With r2SCAN, we obtain for CsTiF4 (Imma) (species: Cs) an energy to give off solid Cs of 2.37 eV per Cs atom and a mass fraction released as Cs in the first step of 17.3 %.